wolframite InNbO$_{4}$
functional: r2SCAN+rVV10
incompressibility: 185 GPa
lab value: bulk modulus = 179 GPa (wolframite)

V$_{5}$B$_{6}$ (space group Cmmm, #65)
functional: r2SCAN meta-GGA
incompressibility: 291 GPa

AgReF6 (space group R-3)
functional: r2SCAN meta-GGA
incompressibility: 15 GPa

Pt$_{2}$S$_{3}$ (space group Cmmm, #65)
functional: r2SCAN+D4
incompressibility: 131 GPa

Cs3LaBi2O6 (space group P-3m1)
functional: r2SCAN+rVV10
incompressibility: 37 GPa

Sc4HfN4 (space group I4/m)
functional: r2SCAN meta-GGA
incompressibility: 179 GPa

Zr$_{2}$Ge (space group P-62m, #189)
functional: r2SCAN meta-GGA
incompressibility: 127 GPa

Ba$_{2}$CdGa$_{7}$ (space group P-4m2, #115)
functional: r2SCAN meta-GGA
incompressibility: 52 GPa

sphalerite ZnSe
functional: r2SCAN+rVV10
incompressibility: 68 GPa
lab value: bulk modulus = 62.5 GPa

Mn$_{17}$Fe$_{12}$ (space group I-43m, #217)
functional: r2SCAN meta-GGA
incompressibility: 95 GPa

MgZnTeSe (space group R3m, #160)
functional: r2SCAN meta-GGA
incompressibility: 49 GPa

V3Ni (space group Pm-3n)
functional: r2SCAN meta-GGA
incompressibility: 202 GPa